DFT results

Task: estimate the r²SCAN result for an O atom (bonded to 3 In and 1 Zn; 2.47 Å from the defect) at an O vacancy (charge +2; the missing O was bonded to 3 In and 1 Ga; nearest metals In at 2.2 Å, In at 2.3 Å, Ga at 2.3 Å, In at 2.7 Å and In at 3.4 Å) in a-InGaZnO<sub>4</sub> (cooling rate 270 K/ps) (remark: not checked against measurements; a learned potential made the glass; the structure isn't a minimum in HSE06; without the cell's charged background, about 0.2 eV higher per unit of positive charge; with the core hole its sign may differ).
Answer: O 1s binding energy shift in the initial-state approximation, relative to the O mean in the pristine film 0.14 eV and initial-state oxygen 1s core-electron binding energy minus that of the same atom without the defect 0.24 eV